Simulation summary

bare Mo(110), surface Mo atom (bonded to 10 Mo, and to C of the adsorbate; 0.1 Å above the adsorbate-free surface's top heavy atom; one of 2 alike) beside reacted CO2 (split into O (on Mo) and CO (on Mo)), coverage 0.89 per nm²
functional: r²SCAN+rVV10
remark: other products may be lower
shortest bond length Mo-Mo: 2.67 Å
longest bond length Mo-Mo: 3.19 Å
bond length Mo-C (to the adsorbate): 1.99 Å